According to DFT-HSE06, a substitutional vanadium impurity at the titanium site in rutile titanium dioxide (charge 0, spin 1/2, about C2v symmetry, nucleus: Ti with 6 O at 1.94 to 1.98 Å, 3.58 Å from the atom with the most spin, mean of 4 alike) (remark: hardly checked against measurements for such a metal; its structure isn't quite that of the measured centre) has a smallest-magnitude principal value of the ⁴⁷Ti hyperfine tensor of -1.80 MHz, a ⁴⁷Ti principal hyperfine coupling constant (intermediate in magnitude) of -1.82 MHz, a principal titanium-47 hyperfine parameter of greatest magnitude of -2.69 MHz and an a_iso^core(⁴⁷Ti) of 0.36 MHz. At the rev-vdW-DF2//r2SCAN+rVV10 level, Br on the clean (-111) surface of monoclinic ZrO2 (coverage of 0.75 nm⁻²) (remark: not checked against measurements) shows an adsorption energy (negative if bound) of -1.22 eV and an adsorption energy E_ads, with ½ E(Br2) as the adsorbate reference of 0.02 eV. At the r2SCAN on HSE06 geometries level, a complex of a substitutional carbon impurity at the aluminum site and a substitutional zinc impurity at the aluminum site in α-alumina (charge -1, spin 1/2, about C1 symmetry, nucleus: Al with 6 O at 1.75 to 2.12 Å, 3.09 Å from the atom with the most spin) (remark: the isotropic part lacks core polarization) shows a ²⁷Al isotropic hyperfine coupling constant of 17.8 MHz and a ²⁷Al anisotropic hyperfine constant b (A∥ = a + 2b) of 1.54 MHz. According to LC-ωPBE-D3(BJ)/SMD//B3LYP-D4, aqueous W-O scission with OH⁻ as the etching species (WO2(OH)-OWO2OH cluster for WO3) (4 extra explicit H2O, [etchant] = 1 M, hydrolysis pathway) (remark: this method missed its lab check; the change with temperature is unreliable; the metal has fewer neighbors than in many solids, so may react far more easily than its film; the metal may hold too few waters; ωB97M-V's barriers on metals are below measured ones; forms with a further bridge, which can be much lower, were left out) has a common logarithm of the transition-state theory (TST) rate per bond per second in 1 molar etchant at 80 °C of 6.3.